Calculated properties

Q: What does HSE give for rhombohedral Cd₂Ge₂N₃Br₃ (space group No. 146)?
A: The computed energy band gap is 0.64 eV.

Task: estimate the HSE06@PBE result for orthorhombic ordered Si₀.₅Ge₀.₅O₂ (space group No. 65) (+1.5% strain applied along the [001] axis).
Answer: computed energy band gap 4.46 eV

Q: What does B3LYP give for cubic ordered AgCl₀.₅Br₀.₅ (space group No. 227)?
A: The computed energy band gap is 2.51 eV.

Task: estimate the optB88-vdW result for tetragonal Ta₂MgSrN₄ (space group No. 119).
Answer: computed energy band gap 0.00 eV

Task: estimate the SCAN result for orthorhombic W₂Ta (space group No. 69) (+2.4% strain along [001], no Poisson relaxation).
Answer: computed energy band gap 0.00 eV

Task: estimate the r²SCAN result for Pb2TiSnO6 (space group I4mm).
Answer: computed energy band gap 2.92 eV

Q: What does HSE give for tetragonal SnRuBa₂O₆ (space group No. 123)?
A: The computed energy band gap is 0.00 eV.

Q: What does DFT-LDA give for HfO2 (space group P42/nmc)?
A: The computed energy band gap is 4.52 eV.
Experiment gives HfO2 (phase not stated) a band gap of 5.6 eV (approximate, gate dielectric).